Crystal & Case & Theory & Remark & ¹⁷O quadrupolar coupling constant C_Q [MHz] \\
\hline
amorphous InGaZnO4 & O atom (bonded to 2 In and 1 Ga; to 2 In, 1 Ga and 1 Zn without the defect; 3.55 Å from the defect) at an O vacancy holding one H (charge -1; as H on metal; the missing O was bonded to 2 In and 1 Zn; nearest metals In at 1.9 Å, Zn at 2.2 Å, In at 2.2 Å, Ga at 3.3 Å and Ga at 3.6 Å) & LAK on r²SCAN geometries & such values missed their lab check; a learned potential made the glass; it may ionize in a larger cell; metals trap two of the electrons, and in HSE06 such forms are almost never as stable as charge +1; includes a lasting rearrangement of the glass & 3.02 \\